Simulation summary

- hexagonal GaIr4La (P6/mmm): r²SCAN N_5d(E_F) of La in states/(eV·La atom) 0.16, N_4f(E_F) of La in states/(eV·La atom) 0.061, N_5d(E_F) of Ir in states/(eV·Ir atom) 0.73, N_4s(E_F) of Ga in states/(eV·Ga atom) 0.035, N_4p(E_F) of Ga in states/(eV·Ga atom) 0.14
- LaRhPdAs2 (P4/nmm): r²SCAN N_5d(E_F) of La in states/(eV·La atom) 0.30, N_4f(E_F) of La in states/(eV·La atom) 0.093, N_4d(E_F) of Rh in states/(eV·Rh atom) 0.41, N_4d(E_F) of Pd in states/(eV·Pd atom) 0.33, N_4s(E_F) of As in states/(eV·As atom) 0.045, N_4p(E_F) of As in states/(eV·As atom) 0.32
- tetragonal RuSc2Ca (P4/mmm): r²SCAN N_3d(E_F) of Ca in states/(eV·Ca atom) 0.67, N_3d(E_F) of Sc in states/(eV·Sc atom) 0.36, N_4d(E_F) of Ru in states/(eV·Ru atom) 0.16
- monoclinic IrNi2Co2 (C2/m): r²SCAN N_3d(E_F) of Co in states/(eV·Co atom) 0.95, N_3d(E_F) of Ni in states/(eV·Ni atom) 0.64, N_5d(E_F) of Ir in states/(eV·Ir atom) 0.48